A Be-on-Ga substitution (Be_Ga) in beta-Ga2O3 (space group C2/m) (charge +1, spin 1, on the Ga site with 4 O at a mean 1.84 Å, about C1 symmetry, nucleus: O with 1 Be at 1.73 Å and 2 Ga at 1.93 to 2.13 Å, 2.67 Å from the atom with the most spin) was studied in DFT-HSE06 (remark: a lower, rearranged state exists), where its oxygen-17 hyperfine interaction tensor eigenvalue closest to zero equals 24.6 MHz, its ¹⁷O A-tensor eigenvalue of intermediate magnitude equals 24.8 MHz, its oxygen-17 hyperfine interaction tensor eigenvalue farthest from zero equals -148 MHz and its core-polarisation term of the isotropic ¹⁷O HFCC equals 49.8 MHz.
Within DFT-HSE06, the vacancy–Al complex (Va_O–Al_Ge) in tetragonal GeO2 (charge 0, spin 1/2, about C2v symmetry, nucleus: O with 3 Ge at 1.87 to 1.91 Å, 1.88 Å from the atom with the most spin, mean of 2 alike) (remark: this charge is never the stable one) is found to have an oxygen-17 hyperfine interaction tensor eigenvalue closest to zero of -20.4 MHz, a ¹⁷O A-tensor eigenvalue of intermediate magnitude of -20.5 MHz, an oxygen-17 hyperfine interaction tensor eigenvalue farthest from zero of -32.8 MHz and a core-polarisation term of the isotropic ¹⁷O HFCC of 2.85 MHz.
The Zr–O complex (Zr_Al–O_N) in wurtzite AlN (space group P6_3mc) (charge +1, spin 1/2, about Cs symmetry, nucleus: O with 3 Al at 1.88 to 1.92 Å and 1 Zr at 2.20 Å, part of the defect, 2.2 Å from the atom with the most spin) was studied in DFT-HSE06, where its oxygen-17 hyperfine interaction tensor eigenvalue closest to zero equals 0.62 MHz, its ¹⁷O A-tensor eigenvalue of intermediate magnitude equals -0.94 MHz, its oxygen-17 hyperfine interaction tensor eigenvalue farthest from zero equals -18.0 MHz and its core-polarisation term of the isotropic ¹⁷O HFCC equals 3.08 MHz.
Within DFT-HSE06, the O–W complex (O_i–W_Hf) in monoclinic HfO2 (space group P2_1/c) (charge -1, spin 1/2, about C1 symmetry, nucleus: O with 1 W at 2.01 Å, 2 Hf at 2.14 to 2.22 Å and 1 O at 2.26 Å, part of the defect, 2.01 Å from the atom with the most spin) is found to have an oxygen-17 hyperfine interaction tensor eigenvalue closest to zero of 0.67 MHz, a ¹⁷O A-tensor eigenvalue of intermediate magnitude of 5.85 MHz, an oxygen-17 hyperfine interaction tensor eigenvalue farthest from zero of -17.0 MHz and a core-polarisation term of the isotropic ¹⁷O HFCC of 2.54 MHz.
Within DFT-HSE06, Hf on Si's site next to N on O's site in alpha-quartz SiO2 (space group P3221) (charge +1, spin 1, about C1 symmetry, nucleus: O with 2 Si at 1.59 to 1.62 Å, 2.72 Å from the atom with the most spin) is found to have an oxygen-17 hyperfine interaction tensor eigenvalue closest to zero of 1.20 MHz, a ¹⁷O A-tensor eigenvalue of intermediate magnitude of 2.40 MHz, an oxygen-17 hyperfine interaction tensor eigenvalue farthest from zero of -6.11 MHz and a core-polarisation term of the isotropic ¹⁷O HFCC of 2.39 MHz.
The Sr–Si complex (Sr_Hf–Si_Hf) in HfZrO4 (space group Pc) (polar orthorhombic phase, Hf and Zr in alternate (001) planes, charge -1, spin 1/2, about C1 symmetry, nucleus: O with 1 O at 2.07 Å, 1 Hf at 2.14 Å and 2 Zr at 2.15 to 2.27 Å, with the most spin) was studied in DFT-HSE06 (remark: this charge is never the stable one), where its oxygen-17 hyperfine interaction tensor eigenvalue closest to zero equals 14.6 MHz, its ¹⁷O A-tensor eigenvalue of intermediate magnitude equals 15.5 MHz, its oxygen-17 hyperfine interaction tensor eigenvalue farthest from zero equals -272 MHz and its core-polarisation term of the isotropic ¹⁷O HFCC equals 82.1 MHz.
Within DFT-HSE06, the Li–Li complex (Li_Mg–Li_Mg) in rock-salt MgO (charge -1, spin 1/2, about C2v symmetry, nucleus: O with 4 Mg at 2.04 to 2.06 Å and 2 Li at 2.10 to 2.11 Å, 3.12 Å from the atom with the most spin) (remark: HSE06, which gave the structure, may spread the hole too far) is found to have an oxygen-17 hyperfine interaction tensor eigenvalue closest to zero of 3.51 MHz, a ¹⁷O A-tensor eigenvalue of intermediate magnitude of 3.52 MHz, an oxygen-17 hyperfine interaction tensor eigenvalue farthest from zero of -29.5 MHz and a core-polarisation term of the isotropic ¹⁷O HFCC of 9.19 MHz.
Os on Ti's site in rutile TiO2 (space group P42/mnm) (charge +3, spin 1/2, about D2h symmetry, nucleus: O with 1 Os at 1.88 Å and 2 Ti at 2.07 to 2.09 Å, 1.88 Å from the atom with the most spin, mean of 4 alike) was studied in DFT-HSE06, where its oxygen-17 hyperfine interaction tensor eigenvalue closest to zero equals 9.55 MHz, its ¹⁷O A-tensor eigenvalue of intermediate magnitude equals 12.5 MHz, its oxygen-17 hyperfine interaction tensor eigenvalue farthest from zero equals -32.2 MHz and its core-polarisation term of the isotropic ¹⁷O HFCC equals 9.45 MHz.
Hf on Al's site next to N on O's site in theta-Al2O3 (space group C2/m) (charge -1, spin 1/2, on the Al site with 6 O at a mean 1.93 Å and the O site with 4 Al at a mean 1.93 Å, about Cs symmetry, nucleus: O with 3 Al at 1.78 to 1.83 Å, 3.2 Å from the atom with the most spin) was studied in DFT-HSE06, where its oxygen-17 hyperfine interaction tensor eigenvalue closest to zero equals -96.6 MHz, its ¹⁷O A-tensor eigenvalue of intermediate magnitude equals -97.6 MHz, its oxygen-17 hyperfine interaction tensor eigenvalue farthest from zero equals -126 MHz and its core-polarisation term of the isotropic ¹⁷O HFCC equals 5.82 MHz.
Within DFT-HSE06, a Mo-on-Sn substitution (Mo_Sn) in rutile SnO2 (space group P4_2/mnm) (charge +1, spin 1/2, about D2h symmetry, nucleus: O with 3 Sn at 2.05 to 2.08 Å, 3.8 Å from the atom with the most spin, mean of 4 alike) is found to have an oxygen-17 hyperfine interaction tensor eigenvalue closest to zero of -5.11 MHz, a ¹⁷O A-tensor eigenvalue of intermediate magnitude of -5.34 MHz, an oxygen-17 hyperfine interaction tensor eigenvalue farthest from zero of -8.52 MHz and a core-polarisation term of the isotropic ¹⁷O HFCC of 0.74 MHz.
The Mg–Cu complex (Mg_Zn–Cu_Zn) in wurtzite ZnO (space group P6_3mc) (charge 0, spin 1/2, about C1 symmetry, nucleus: O with 3 Zn at 1.96 Å and 1 Cu at 2.04 Å, 2.04 Å from the atom with the most spin) was studied in DFT-HSE06, where its oxygen-17 hyperfine interaction tensor eigenvalue closest to zero equals 0.92 MHz, its ¹⁷O A-tensor eigenvalue of intermediate magnitude equals 2.34 MHz, its oxygen-17 hyperfine interaction tensor eigenvalue farthest from zero equals -6.61 MHz and its core-polarisation term of the isotropic ¹⁷O HFCC equals 1.94 MHz.
Within DFT-HSE06, Mg on Zr's site next to Nb on Zr's site in monoclinic ZrO2 (space group P21/c) (charge -2, spin 1/2, about C1 symmetry, nucleus: O with 1 Nb at 2.00 Å, 1 Zr at 2.00 Å and 1 Mg at 2.04 Å, 2.0 Å from the atom with the most spin) is found to have an oxygen-17 hyperfine interaction tensor eigenvalue closest to zero of -1.75 MHz, a ¹⁷O A-tensor eigenvalue of intermediate magnitude of 4.76 MHz, an oxygen-17 hyperfine interaction tensor eigenvalue farthest from zero of 6.06 MHz and a core-polarisation term of the isotropic ¹⁷O HFCC of -0.76 MHz.